First-principles data

1. diamond cubic Si, In_Si-C_i, charge 0, spin 1/2, about Cs symmetry, nucleus: Si with 1 C at 1.81 Å and 3 Si at 2.33 to 2.39 Å, 1.81 Å from the atom with the most spin: DFT-HSE06 (remark: sensitive to the k-mesh) net unpaired spin inside the atomic Voronoi polyhedron 0.015 electrons, s-orbital spin population in the atom's PAW sphere -0.003 electrons, p-orbital spin population in the atom's PAW sphere -0.009 electrons, d-orbital spin population in the atom's PAW sphere 0.011 electrons
2. second intermediate in the aqueous cleavage of the Si-N bond of Si(NH2)3-NH2 (a cluster model of silicon nitride) by F⁻, 3 further explicit waters, etchant at 1 mol/L, associative path; at this point: adduct: ωB97M-V/SMD//B3LYP-D4 Wiberg bond order between the central Si and the leaving N 0.41, intrinsic atomic orbital partial charge on the central silicon atom 1.76 e, IAO charge q(N) of the leaving atom -0.79 e, WBI of the newly formed Si–F bond 0.47
3. an isolated pair of neutral Te and Lu atoms, lowest electronic state found, positive if the Lu end is positive: scalar-relativistic r²SCAN μ(R = 1.5 Å) 0.11 D, μ(R = 1.6 Å) 1.08 D, μ(R = 1.8 Å) 2.94 D, μ(R = 2 Å) 4.23 D, μ(R = 2.2 Å) 5.04 D, μ(R = 2.4 Å) 5.75 D
4. freestanding Hf0.5Zr0.5O2 membrane with (-111) faces and 5 cation layers, derived from the monoclinic P21/c polymorph, Hf and Zr in alternate planes, with 1 × (O replaced by 2 Cl) on each face per 44 Å² cell: one-shot HSE06 on r²SCAN+rVV10 orbitals and geometries (remark: not checked against measurements) surface energy γ (mean of both faces, relative to the crystal and free HCl and H2O at 0 K) 0.4 J m-2, E_rel w.r.t. bulk monoclinic P21/c, HCl(g) and H2O(g) at 0 K 113.7 meV per cation, surface reaction energy for HCl on the bare film, per O swapped for 2 Cl with H2O eliminated (negative if downhill) -1.833 eV, ionisation energy change ΔIE from the bare film (bulk band-edge reference, two-face average) 0.84 eV
5. the gas-phase dissociative electron attachment e⁻ + LaHCl2 → LaCl2 + H⁻: ωB97M-V//ωB97X-D3(BJ) (remark: not checked against measurements) 0 K thermochemical threshold energy 2.24 eV
6. a-In-Zn-O (cation ratio In:Zn = 1:3), O atom (bonded to 2 In and 2 Zn; 3.53 Å from the defect) at an O vacancy (charge 0; the missing O was bonded to 1 In and 3 Zn; nearest metals In at 1.7 Å, Zn at 1.8 Å, Zn at 1.9 Å, Zn at 2.3 Å and Zn at 3.4 Å): DFT-r2SCAN (remark: not checked against measurements; a learned potential made the glass; with the core hole its sign may differ) initial-state O 1s binding energy relative to the average for oxygen in the defect-free film -0.06 eV, initial-state O 1s core-level binding energy shift relative to the same atom in the defect-free structure -0.12 eV
7. wurtzite CdS (P6_3mc, No. 186), point defect Fe_i: r²SCAN+rVV10 with HSE06 band edges (remark: a lower state may be missing; such peaks were too low in GaN) emission peak energy for radiative hole capture in charge state +1 0.74 eV
8. bare Mo(110) vs. β-Si3N4(0001), σ(OH) = 6.0 nm⁻², σ(NH) = 6.0 nm⁻², initial uptake of MoCl5 after the inhibitor butanal (100 Pa; a full layer wherever it stays), precursor at 10 Pa: transition-state theory on rev-vdW-DF2//r²SCAN+rVV10 (no better than guessing on published processes) (remark: this method missed its lab check on sticking probabilities; first steps on ideal surfaces, not a film's selectivity; the slab has a lower form; this approach missed its lab check on selectivity; uptake on Mo(110) is rough; uptake on hydroxylated Si3N4 may be too high) lg of the uptake rate on Mo(110) relative to that on hydroxylated Si3N4, at 250 °C -0.1
9. wurtzite GaN with Zn on 8.33% of the cation sites and Si on 8.33% of the cation sites, stress-free, one quasi-random Ga40Zn4Si4N48 cell, uniform polarization reversal through the layered hexagonal structure: DFT-r2SCAN (remark: not checked against measurements) ferroelectric switching barrier 468.3 meV per formula unit, energy offset of the reversed-polarization state from the starting state, without dopant migration 0.7 meV per formula unit, c-axis spontaneous polarization, half the polarization change on switching 135.0 μC/cm²
10. bare Mo(110) slab, reaction MoCl5 → MoCl4* + Cl* at a full inhibitor layer of trimethoxy(phenyl)silane (bound by SiPh(OMe)3 → SiC9H13O3* + ½ H2; 1.3 per nm²), less one molecule per cell,, 1.54 nm² cell: rev-vdW-DF2//r²SCAN+rVV10 (remark: not checked against measurements; other bonds change too) energy of the adsorbed products relative to the separated reactants -8.39 eV
11. free pair of neutral vanadium and gold atoms, lowest electronic state found, positive if the Au end is positive: scalar-relativistic r²SCAN μ(R = 2.2 Å) -1.87 D
12. F interstitial in amorphous In-Ga-Zn-O (In:Ga:Zn = 1:2:1), charge -1, as a fluoride ion, with F bonded to Ga at 2.11 Å, Zn at 2.12 Å, Ga at 2.34 Å, In at 2.49 Å: DFT-r2SCAN (remark: a learned potential made the glass) highest harmonic wavenumber of the defect with the host atoms frozen 322 cm⁻¹, Bader charge on that F atom -0.82 e
13. a-SiO2 (4.1 OH/nm²), reaction O-H* + SiH2Me2 → O-SiHMe2* + H2 (first ligand exchange), 1.45 nm² cell: transition-state theory on HSE06-D3(BJ)//r²SCAN+rVV10 with a ωB97M-V cluster correction (remark: r2SCAN+rVV10 missed its lab check on barriers; one patch of a glass that a learned potential made) log10 of the rate constant (s⁻¹) for reaction from the adsorbed state at 300 °C -2.7, log10 of the rate constant (s⁻¹) for reaction from the adsorbed state at 400 °C -0.5
14. bare W(110), HfCl4 adsorbed on a full inhibitor layer of 1,2,4-triazole (bound by triazole → C2H3N3*; 2.7 per nm²), less one molecule per cell,, 1.48 nm² cell: transition-state theory on optB88-vdW//r²SCAN+rVV10 (remark: not checked against measurements; with estimated vibrations) Arrhenius desorption activation energy of the intact molecule at 250 °C 2.97 eV, log10 of the molecular desorption rate constant in s⁻¹ at 150 °C -17.0, log10 of the molecular desorption rate constant in s⁻¹ at 250 °C -10.3, log10 of the molecular desorption rate constant in s⁻¹ at 350 °C -5.7
15. the reaction CH3CH(CH3)CH2CH(CH3)CH3* → CH3CH(CH3)CH2C(CH3)CH3* + H* on Ru(10-15): harmonic transition-state theory on RPBE//rev-vdW-DF2 (remark: the reactant is unbound in this method, so this means little) decadic logarithm of the forward rate coefficient in s⁻¹ at 200 °C 5.0, decadic logarithm of the forward rate coefficient in s⁻¹ at 300 °C 6.4, decadic logarithm of the forward rate coefficient in s⁻¹ at 400 °C 7.3
16. RuAl (Pm-3m), F on Al's site: DFT-PBEsol (remark: not checked against measurements) formation energy above that of the most favorable F site, at the Ru-rich extreme where the formation energy of a native defect falls to zero 1.36 eV, formation energy above that of the most favorable F site, at the Al-rich extreme where the formation energy of a native defect falls to zero 3.63 eV, relative formation energy of F (most stable site = 0) at chemical potentials midway between the two limits 2.50 eV
17. oxidation of the Ge–H bond in GeH3-H by H2O2 in aqueous solution, 3 further explicit waters, etchant at 1 mol/L, one-step oxidation: ωB97M-V/C-PCM//B3LYP-D4 (remark: this method missed its lab check; probably too high, as this functional overestimates saddles with a long O-O bond) free energy barrier from the separated reactants at 25 °C for forming Ge–O and H–O bonds and breaking Ge–H and O–O bonds with transfer of 4 H 176.2 kJ/mol
18. gaseous PEt, name: ethylphosphorus: PBE0-D3(BJ)//ωB97X-D3(BJ) (remark: not checked against measurements) vertical IE 8.93 eV, adiabatic ionization potential 8.05 eV, EA (vertical) 0.61 eV, electron affinity E(optimized neutral) − E(optimized anion) 0.69 eV, first VDE of the corresponding monoanion 0.68 eV
19. amorphous Ga2O3, O atom (bonded to 3 Ga; 3.34 Å from the defect) at an O vacancy (charge 0; the missing O was bonded to 3 Ga; nearest metals Ga at 1.3 Å, Ga at 1.7 Å, Ga at 2.4 Å, Ga at 3.3 Å and Ga at 3.7 Å): DFT-r2SCAN (remark: not checked against measurements; a learned potential made the glass; with the core hole its sign may differ) initial-state O 1s binding energy relative to the average for oxygen in the defect-free film -0.27 eV, initial-state O 1s core-level binding energy shift relative to the same atom in the defect-free structure -0.08 eV
20. monoclinic ZrO2 (P2_1/c, No. 14), point defect H_i, charge -1, C1 symmetry, local vibrational mode: the 3rd highest of 3: DFT-r2SCAN fractional contribution of the defect's hydrogen atom to the kinetic energy of the mode 0.79, fraction of the mode's kinetic energy on one O atom 2.17 Å from the defect H atom 0.09, fraction of the mode's kinetic energy on one O atom 2.25 Å from the defect H atom 0.06
21. solid Al2(dmae)2(Me)4, molecular crystal, space group Pccn, 4 formula units per primitive cell, hypothetical packing copied from the In analogue: rev-vdW-DF2 crystal density 1.135 g cm⁻³, smallest unit cell dimension 10.106 Å, lattice constant along the cell axis of intermediate length 11.410 Å, largest lattice constant 14.743 Å, lowest non-acoustic phonon frequency at the Gamma point 27 cm⁻¹
22. ligand redistribution TiCl4(g) + AlI3(g) → TiCl3I(g) + AlClI2(g): collision-limit rate theory on ωB97M-V//ωB97X-D3(BJ) (remark: not checked against measurements; no saddle was found, and the real rate may be far lower) upper bound on log10(reaction probability per collision) at 100 °C (high-pressure limit) -0.1, upper bound on log10(reaction probability per collision) at 200 °C (high-pressure limit) -0.1, upper bound on log10(reaction probability per collision) at 300 °C (high-pressure limit) -0.1, upper bound on log10(reaction probability per collision) at 400 °C (high-pressure limit) -0.1
23. a-Ga-Zn-O (cation ratio Ga:Zn = 1:2), O atom (bonded to 2 Ga and 1 Zn; to 2 Ga and 2 Zn without the defect; 3.00 Å from the defect) at an O vacancy holding one H (charge -1; as H on metal; the missing O was bonded to 1 Ga and 3 Zn; nearest metals Zn at 1.5 Å, Zn at 1.6 Å, Zn at 1.8 Å, Zn at 2.0 Å and Zn at 3.3 Å): DFT-r2SCAN (remark: such values missed their lab check; a learned potential made the glass; metals trap two of the electrons, and in HSE06 such forms are almost never as stable as charge +1) ¹⁷O quadrupolar coupling constant C_Q 4.73 MHz, quadrupolar asymmetry 0.40
24. gaseous SeMe(vinyl), name: methyl(vinyl)selenium: ωB97M-V without VV10//ωB97X-D3(BJ) electric dipole moment 1.01 D
25. lone nitrogen adatom on otherwise adsorbate-free β-Mo2N(001): rev-vdW-DF2 d_min(adatom–Mo) at the saddle point of the lowest-energy hopping path 1.70 Å, transition-state height above the clean surface's topmost atom, for the lowest-barrier hop 1.55 Å, Bader charge at the transition state for the most favourable hop -0.90 e, absolute Hirshfeld spin moment of the adatom at the saddle point of the easiest hop 0.00 μB
26. non-crystalline In–Ga–Zn oxide with [In]:[Ga]:[Zn] = 5:1:6, O atom (bonded to 1 In and 3 Zn at 1.92 to 2.47 Å), defect-free, quenched sample 3: DFT-r2SCAN (remark: such values missed their lab check; a learned potential made the glass) ¹⁷O quadrupolar coupling constant C_Q 3.69 MHz, quadrupolar asymmetry 0.83
27. OSiO* on Ir(211): rev-vdW-DF2 (remark: this method missed its lab check) ΔEf (vs. H2O(g), SiH4(g), H2(g)) -2.70 eV
28. gaseous c-C4H7F, name: fluorocyclobutane: PBE0-D3(BJ)//ωB97X-D3(BJ) vertical IE 10.91 eV, adiabatic ionization potential 9.75 eV
29. F-containing a-Al2O3 after O → 2 F exchange at 0.9 O/nm² (rearranged structure), removal of one surface atom as AlF3(g), 1.11 nm² cell: rev-vdW-DF2//r²SCAN+rVV10 (remark: not checked against measurements; an upper bound; one patch of a glass that a learned potential made) energy of removal at the most favourable site found, using surface ligands where any are needed 3.71 eV
30. CH3CH2CH2CH3 adsorbed on Al-terminated Al3Ti(110): r²SCAN+rVV10//rev-vdW-DF2 (remark: the same calculation in rev-vdW-DF2 missed its lab check) Ead (negative = bound) -0.33 eV, energy of formation from CH4(g) and H2(g) 1.88 eV
31. zincblende GeSi (F-43m, No. 216), point defect Fe_Ge, in the growth that favours it most, with chemical potentials relative to the elements of -0.84 eV for Fe and 0 eV for Ge: r²SCAN with HSE06 band edges (remark: not checked against measurements) energy of formation for net charge 0 with the electron chemical potential at the VBM 3.21 eV, energy of formation for net charge -1 with the electron chemical potential at the VBM 3.79 eV, energy of formation for net charge -2 with the electron chemical potential at the VBM 4.77 eV, energy of defect formation with the Fermi level at the gap centre 3.21 eV
32. methylated silica glass (SiCOH) with three Si atoms per methyl group (simulation cell Si30C10O55H30), one Ne atom, at one cell's lowest site, centred 2.41 Å from the nearest atom of the undisturbed glass, closest contact Ne to H 2.53 Å: r²SCAN on r²SCAN+rVV10 geometries (remark: not checked against measurements; the glass is a bond-switching model) binding energy of the dissolved species in the host (free gas as zero, negative if bound) -0.06 eV